Calculated properties

r2SCAN gives substitutional F at the O site in a-InGaZnO with In:Ga:Zn = 1:3:6 (site mean) (remark: a learned potential made the glass; not checked against measurements; a lower hop is often missed; one hop doesn't show how mobile it is) a minimum hopping barrier Eb of F in charge state +1 of 1.32 eV. HSE06 predicts that the Ti_Hf-Si_Hf complex in polar orthorhombic HfO2 [Pca21] (charge -3, spin 3/2, about C1 symmetry, nucleus: O with 3 Hf at 2.08 to 2.14 Å, 5.76 Å from the atom with the most spin) (remark: a state with opposed spins is lower; the ground state is unsure; the electron may be partly the host's own) has an isotropic ¹⁷O hyperfine constant A_iso of -14.8 MHz, a ¹⁷O anisotropic HFCC A_aniso (A∥ = A_iso + 2A_aniso) of -1.43 MHz, an oxygen-17 quadrupole coupling constant (QCC) of -1.41 MHz, a quadrupole asymmetry parameter of 0.82, a spin-up minus spin-down electron count in the atom's Voronoi cell of 0.049 electrons and a s contribution to the site's PAW-sphere spin magnetisation of 0.005 electrons. ωB97M-V//r2SCAN+rVV10 gives the ligand transfer F* + TiBr4 → Br* + TiFBr3, which hands Br to a top Li atom (originally bonded to 5 F) on (100) LiF surface (1.18 nm² supercell) (remark: not checked against measurements) an adsorption energy of the unreacted molecule (negative = exothermic) of -0.49 eV and a net reaction energy including product desorption, relative to the separated reactants of 0.06 eV. PBEsol predicts that interstitial B in an amorphous HfO2/amorphous SiO2 stack between TiN(001) electrodes with 1.7 extra O per nm² (1.5 Å from the electrode's outer plane at interface 1 (with the amorphous HfO2), 8.6×10¹³ per cm²) (remark: one site in one model; includes a wider rearrangement of the stack; only its sign was checked against measurements) has a ΔΦB,n (> 0 when the effective work function increases) of -0.41 eV. ωB97M-V//ωB97X-D3(BJ) predicts that the gas-phase ion-pair formation e⁻ + CoCp(CO)(NCMe) → CoCp(CO)⁻ + MeCN⁺ + e⁻ (NCMe: acetonitrile) (remark: not checked against measurements; the double hybrid and the other functionals disagree; a ground state's spin is unsure; spin-contaminated) has a thermodynamic energy threshold E_thr at 0 K of 11.40 eV. TASK predicts that interstitial H in the near-interface region of the Al2SiO5/GaN(0001) system (z = 2.8 Å into the a-Al2SiO5 from interface 2, GaN N face (000-1) against amorphous Al2SiO5, coordination 1 O (q = +1) and 1 Al (q = -1)) (remark: one site in one model; not converged with the cell's size; its depth differs with its charge; the same calculation in HSE06 missed its lab check) has a spacing of the (q/q−1) and (q+1/q) charge transition levels, U_eff = ε(q/q−1) − ε(q+1/q), at q = 0 of -3.05 eV. harmonic transition-state theory on RPBE//rev-vdW-DF2 predicts that the reaction SiH3CH3* → CH3* + SiH3* on Ni/Si-terminated NiSi(111) precovered with 1.9 (EtCp) per nm² (1.54 nm² cell) (remark: only an estimate, as no saddle converged; the reactant is unbound in this method, so this means little) has a log10(kf/s⁻¹) at 200 °C of 0.1, a log10(kf/s⁻¹) at 300 °C of 2.1 and a log10(kf/s⁻¹) at 400 °C of 3.5. PBEsol gives anatase TiO2 with 2 Y for Ti and 1 Mo for Ti in 16 formula units (lowest arrangement found, stress-free, space group P1, the ideal anatase cell's axes a ≤ b) (remark: the same calculation in r2SCAN+rVV10 missed its lab check; the cell is polar, so this may be a frozen ferroelectric's response) a soft-mode frequency (E ∥ a) of 243 cm⁻¹, a soft-mode frequency (E ∥ b) of 241 cm⁻¹, a frequency of the soft mode polarized along c of 299 cm⁻¹, a fractional soft-mode contribution to ε_ion along a of 0.22, a soft-mode fraction of the ionic dielectric constant along b of 0.46 and a ratio of the soft-mode dielectric strength to the ionic permittivity along c of 0.14. rev-vdW-DF2 predicts that the decomposition of SiI2OH* into SiIOH* and I* over the Mo/Si-terminated (110) facet of MoSi2 in its tetragonal phase (remark: not checked against measurements) has an energy of reaction with all species adsorbed separately of 0.12 eV. HISS predicts that H_O in a-InSbO (In:Sb = 5:1) (mean across sites, EF at CBM, reservoirs ½O2 and ½H2) (remark: a learned potential made the glass; not checked against measurements) has a defect formation energy E^f[X^q] for q = +1 of 3.31 eV. ωB97X-D3(BJ) gives the transition state of the gas-phase protolysis BBr3 + HN(CH3)2 → BBr2N(CH3)2 + HBr (singlet path) a bond-forming H···Br distance of 1.85 Å and a MBO of the forming H–Br bond of 0.48. binary-encounter-Bethe (BEB) theory on Hartree-Fock orbitals with an ωB97M-V threshold predicts that gaseous SnCl(NMe2) (name: chloro(dimethylamido)tin) (remark: not checked against measurements) has a 10 eV total electron ionisation (EI) cross-section of 0.365 Å², a 12 eV total electron ionisation (EI) cross-section of 1.14 Å² and a 15 eV total electron ionisation (EI) cross-section of 2.96 Å². HSE06 on r2SCAN geometries predicts that an H on metal at an O vacancy holding one H (charge +1) in In-Ga-O in the amorphous phase (In:Ga at. ratio 1:2) (remark: such values missed their lab check, which had only other elements; a learned potential made the glass; some sites aren't minima in HSE06; some sites include a lasting rearrangement of the glass) has an absolute ²H quadrupole coupling constant C_Q, averaged over 24 sites of 0.071 MHz, a ²H C_Q magnitude (min. of 24 sites) of 0.041 MHz, a ²H C_Q magnitude (max. of 24 sites) of 0.100 MHz, a 1σ spread in the magnitude of C_Q(²H) across 24 sites of 0.016 MHz, a magnitude of the ²H quadrupole coupling constant C_Q (e²qQ/h), mean of 5 sites bonded to 1 Ga of 0.077 MHz and a magnitude of the ²H quadrupole coupling constant C_Q (e²qQ/h), mean of 6 sites bonded to 2 Ga of 0.072 MHz. ωB97X-D3(BJ) predicts that the reactant complex of the gas-phase ligand exchange MoHCp(CO)3 + AlCl3 → MoCpCl(CO)3 + AlHCl2 (S = 0) has a Mo-H bond length (bond that breaks during the reaction) of 1.74 Å, a Mayer bond order of the Mo–H bond broken in the reaction of 0.58, an Al-Cl bond length (bond that breaks during the reaction) of 2.11 Å, a Mayer bond order of the Al–Cl bond broken in the reaction of 1.10, a d(Mo–Cl) for the bond formed by the reaction of 3.96 Å and a Mayer bond order (MBO) of the Mo–Cl bond created during the reaction of 0.02. rev-vdW-DF2 predicts that an ordered monolayer of the amine C8H19N (R-NH2 → RNH2*, R = octyl) on adsorbate-free Al(111) surface (areal density 3.63 nm⁻², 1-molecule supercell) (remark: not checked against measurements; a thicker slab binds a little more weakly) has a reaction energy per molecule relative to the uncoated surface and gas-phase molecules (negative = favorable) of -1.32 eV and an energy change per unit area on reaction of the gas with the uncoated surface (negative if energy is released) of -4.8 eV/nm². CCSD(T)//ωB97X-D3(BJ) predicts that Cl atom loss from gaseous NbCl4(NCO) to form NbCl3(NCO) (remark: not checked against measurements; some of this molecule's thresholds have a large triples correction) has a bond dissociation energy at 0 K of 3.01 eV.